Calculated properties

Ag3NSeO3 (R3c, No. 161), Cu at an interstitial site (Cu_i) by the study of a defect (r²SCAN, against HSE06's band edges) → defect formation energy (DFE) with EF at the center of the band gap, under defect-favoring growth conditions 1.18 eV, formation energy of the interstitial with the Fermi level at midgap, referenced to the pure element 0.59 eV
Ni4Si (I4/m) by r2SCAN → √⟨v_F²⟩ 3.06 10⁵ m/s, Drude plasma frequency for E ∥ a 4.65 eV, ωp,b 4.65 eV, plasma energy along the c direction 4.14 eV
Cd24Be7SnO32 (Cm) by HSE06 → net magnetization 0.00 μB/atom
Pd18Si9F (P3), no spin by r2SCAN → E_f -0.70 eV per atom
SrCa(O2)2 (C2/m) by r2SCAN → V/N 13.0 A^3/atom
Sr15Co8SnNb8O48 (C2), (010) surface, no spin by r²SCAN+U → surface formation energy 1.29 J/m^2
Bi4MgO8 (P-1, No. 2) by r2SCAN → electronic contribution to the dielectric constant from r2SCAN 6.47
Mg2Ir (I4/mmm, No. 139) by r2SCAN → shear modulus 55 GPa, Young's modulus E 136 GPa
La2Ni (20-3) (C2/m, No. 12) by r2SCAN (remark: perhaps lowered by a distortion) → surface formation energy 0.70 J/m^2
Cd15Be8PdO24 (P1, No. 1) by r2SCAN → net magnetization 0.00 μB/atom
Ti3Re2Al (P4/mmm) by r2SCAN → E_f -0.52 eV per atom
LaNi3Zn2 (P6/mmm, No. 191) by r2SCAN → shear modulus 57 GPa, Young's modulus E 148 GPa